Calculated properties

With DFT (r2SCAN), we obtain for an O atom (bonded to 1 In, 1 Ga and 1 Zn; 2.57 Å from the defect) at interstitial H (charge -1; as a hydroxyl; nearest metals Ga at 2.4 Å, In at 2.6 Å, In at 2.6 Å, Zn at 3.0 Å and Ga at 3.2 Å) in amorphous InGaZnO4 (cooled at 270 K/ps) (remark: not checked against measurements; a learned potential made the glass; it may ionize in a larger cell; metals trap two of the electrons, and in HSE06 such forms are almost never as stable as charge +1; includes a lasting rearrangement of the glass; without the cell's charged background, about 0.2 eV higher per unit of positive charge; with the core hole its sign may differ) an initial-state O 1s binding-energy shift (relative to its element's mean in the defect-free film) of -0.46 eV and an initial-state O 1s binding-energy shift (relative to the same atom without the defect) of -0.12 eV. With DFT (r2SCAN), we obtain for an O atom (bonded to 1 In and 2 Ga; 3.78 Å from the defect) at interstitial H (charge +1; as a hydroxyl; nearest metals Ga at 2.4 Å, In at 2.6 Å, Ga at 2.9 Å, In at 3.0 Å and In at 3.2 Å) in amorphous indium gallium oxide with an atomic In:Ga ratio of 1:1 (remark: not checked against measurements; a learned potential made the glass; without the cell's charged background, about 0.2 eV higher per unit of positive charge; with the core hole its sign may differ) an initial-state O 1s binding-energy shift (relative to its element's mean in the defect-free film) of 0.12 eV and an initial-state O 1s binding-energy shift (relative to the same atom without the defect) of 0.02 eV.